[r²SCAN+rVV10] K2MnBr6 (space group P4/mnc): cell volume per atom = 29.0 Å3/atom
[DFT (r2SCAN)] Rh4Al3 (space group R-3) (remark: the magnetic order is undecided): maximum local magnetic moment = 0.32 μB, saturation magnetic polarisation Js = 0.05 T, spin polarization ratio at the Fermi energy (absolute value) = 22 %, min(E_non-FM) − EFM = 2 meV per magnetic atom
[DFT (r2SCAN)] Re4CoIr (space group Amm2): formation enthalpy = -0.09 eV atom⁻¹
[r²SCAN+rVV10] Ga(OH)3 (space group Cc), spin polarisation off: formation enthalpy = -1.46 eV atom⁻¹; vs experimental value: Ga(OH)3 (phase not stated): formation enthalpy = -964.4 kJ/mol (298 K)
[r²SCAN+rVV10] Pb2P2Se6 (space group R-3): cell volume per atom = 27.8 Å3/atom
[DFT (r2SCAN)] Be2ScF7 (space group C2/m): cell volume per atom = 16.7 Å3/atom
[DFT (r2SCAN)] Na2TeO4 (space group Pbcn): net magnetization = 0.00 μB per atom
[r²SCAN+U] MnBrCl2 (space group Immm): calculated band gap Eg = 0.00 eV
[DFT-PBE] Rb2WCl6 (space group Fm-3m): formation enthalpy = -1.43 eV atom⁻¹; vs experimental value: formation enthalpy = -1429 kJ/mol (single crystal, 298 K)
[r²SCAN+D4] BiAu3S3 (space group P-3m1): cell volume per atom = 26.8 Å3/atom
[DFT-PBE] GdMg8Ru (space group P4/mmm): formation enthalpy = -0.04 eV atom⁻¹
[DFT (r2SCAN)] ZrMnIr2 (space group Pmmm): cell volume per atom = 16.0 Å3/atom